Computed values

[DFT (r2SCAN)] Y2PdO4 (No. 61), at 600 K: median phonon group velocity (heat-carrying modes, κ_max direction) = 2.3 km/s, median relaxation time τ of the heat carriers in the direction of maximum thermal conductivity = 2.7 ps
[r²SCAN+rVV10] NbS3-HP (P21/m), at 300 K: median phonon group velocity (heat-carrying modes, κ_max direction) = 2.5 km/s, median relaxation time τ of the heat carriers in the direction of maximum thermal conductivity = 10 ps
[r²SCAN+rVV10] ScSbS3 (No. 11), at 600 K: κ-weighted median phonon group velocity for transport along the least conductive direction = 1.4 km/s, median lifetime of heat-carrying phonons along the direction of lowest thermal conductivity = 42 ps
[r²SCAN+rVV10] CoCrSe2 (No. 25), at 300 K: κ-weighted median phonon group velocity for transport along the least conductive direction = 1.1 km/s, median lifetime of heat-carrying phonons along the direction of lowest thermal conductivity = 55 ps